tetragonal O₄Rb₃Sb in I4̄2m was studied in r²SCAN+rVV10, where its conduction-band effective mass equals 0.49 m0.